DFT-r2SCAN run on CMn₃Sc in No. 221 finished: volume per atom = 13.2 Å3/atom
DFT-r2SCAN run on Al₅Co₂Hf in No. 139 finished: volume per atom = 14.1 Å3/atom
DFT-r2SCAN run on RhRuTa₆ in No. 139 finished: volume per atom = 16.8 Å3/atom
DFT-r2SCAN run on AuCo₂Hf₃ in No. 123 finished: volume per atom = 17.1 Å3/atom